Calculations on orthorhombic CuAu7 in Cmmm, orthorhombic with PBEsol yield a bulk modulus of 171 GPa.
With PBEsol, we obtain for orthorhombic Ag5CuLa4 in Amm2, orthorhombic a bulk modulus of 56 GPa.
With PET-OMat-S (machine-learned potential), we obtain for rhombohedral Co3NiGe3Si in R3, rhombohedral a bulk modulus of 163 GPa.
With MACE-MPA-0 (machine-learned potential), we obtain for monoclinic ScY3Ca2O8 in Cm, monoclinic a bulk modulus of 121 GPa.